Calculated properties

Ir2Rh4Fe3 in #12
functional: r2SCAN
net magnetic moment μ: 0.0 μ_B/atom